Computed values

amorphous Hf88Si12 oxide | r²SCAN+rVV10 (remark: a learned potential made the glass) | electronic dielectric constant: 4.15 | static dielectric constant: 17.7